compound  space group  case  theory  remark  result
AgAlS1.792Se0.208  No. 122  random mixed crystal  r2SCAN  -  volume 21.6 Å^3/atom
Y1.958Sb0.042O3  No. 206  random mixed crystal  r2SCAN  The cell didn't keep the structure that is given, since the atoms of one kind of site moved 0.13 Å together, so its values are those of a distorted form  ΔE_mix 3.4 meV/atom; regular solution parameter Ω 0.422 eV per shared site; density 5.04 g/cm3; volume in excess of the Vegard's law prediction -0.2 %